Computed values

## ZrMoWO8 (zirconium molybdenum tungsten oxide) (Cm), at 3 GPa
revTPSS results
CBM effective mass: 1.09 m0

## Rb2GeBr3Cl2I (P1)
DFT-PBEsol results
CBM effective mass: 0.84 m0

## MgIn2S4 (R-3m)
HSEsol results
CBM effective mass: 0.21 m0

## ZrSn2S4Se2 (Cm), +2.4% uniaxial strain along [010]
LAK results
CBM effective mass: 0.78 m0

## KTlAu2I4 (potassium thallium gold iodide) (I222), -3.6% biaxial strain in the (010) plane, other dimensions held
DFT (r2SCAN) results
remark: doubtful
CBM effective mass: 0.92 m0

## Ca4P2BrI (R-3m)
r2SCAN+rVV10 results
CBM effective mass: 0.45 m0

## BaPb2Sc4O9 (barium lead scandium oxide) (R-3m)
DFT-PBEsol results
CBM effective mass: 0.36 m0

## HgInTeI (P3m1)
SCAN results
CBM effective mass: 0.14 m0